First-principles data

rhombohedral PbSeO3 (lead(II) selenite) (space group R3m, #160) / r²SCAN+rVV10 / magnetization M 0.0 μB/atom
trigonal GeSbTe (space group P3m1, #156), temperature: 300, bands: hse06, carriers: electrons, doping: 19 / strained cells' levels (r²SCAN, without spin-orbit coupling) / CBM deformation potential E_def 3.6 eV
trigonal WAs2Te2 (space group P3m1, #156) / r²SCAN+rVV10 / crystallographic density Dx 7.54 g/cm^3 / energy above the convex hull of competing phases 28 meV per atom / energy of cohesion 3.95 eV per atom
tetragonal Na2B4O7 (anhydrous sodium tetraborate) (space group I41cd, #110) / r²SCAN / magnetization M 0.0 μB/atom
cubic Tc4ZrGe3 (space group Im-3m, #229) / isotropic Eliashberg theory in r²SCAN / isotropic Eliashberg Tc 0.9 K
cubic BiAs3O6 (space group P4332, #212) / HSE / calculated smallest direct gap 4.68 eV / calculated band gap with SOC 4.34 eV / crystallographic density Dx 4.79 g/cm^3 / energy above the convex hull of competing phases 17 meV per atom
orthorhombic In3HgC2 (space group Pmma, #51) / r²SCAN / root mean square Fermi velocity 9.00 10⁵ m/s / unscreened plasma frequency along a 6.49 eV / ωp (E ∥ b) 6.48 eV / intraband plasma frequency for c-axis polarisation 0.87 eV
hexagonal AlLiB4 (space group P6/mmm, #191) / G0W0@r²SCAN / inelastic lifetime τ of 2 eV electrons in the G0W0 approximation 7.8 fs / inelastic mean free path of electrons at 2 eV from one-shot GW 9.4 nm / inelastic mean free path of electrons at 5 eV from one-shot GW 2.8 nm / τh at 2 eV (G₀W₀) 5.1 fs / G0W0 hole inelastic mean free path at 2 eV 4.3 nm
LiPdH2 (space group P4/mmm), spin-orbit: if heavy / anisotropic Eliashberg theory in r²SCAN / anisotropic Eliashberg Tc (r2SCAN, with any spin-orbit correction) 5.4 K
GaAl3O6 (space group Pna21) / r²SCAN / r2SCAN-BTE κl ∥ a at 300 K 7.84 W/(m·K) / κ_lat,b (300 K, BTE, r2SCAN) 6.05 W/(m·K) / c-axis lattice thermal conductivity at 300 K from the Boltzmann transport equation with r2SCAN 5.18 W/(m·K) / phonon mean-free-path at a normalised accumulated thermal conductivity of 0.5 at 300 K (Peierls–Boltzmann equation, r²SCAN) 39.4 nm / lattice contribution to the thermal conductivity at 300 K (directional average, single isotope per element, r2SCAN + BTE) 6.41 W/(m·K) / 4ph scattering rate Γ_4ph normalised by the total rate for heat-carrying modes at 300 K (BTE with r2SCAN force constants) 14.2 %
Ba7Bi8O24 (space group R32) / r²SCAN+rVV10 / magnetization M 0.0 μB/atom
triclinic Ni13O20 (space group P-1, #2) / r²SCAN+U / crystallographic density Dx 5.94 g/cm^3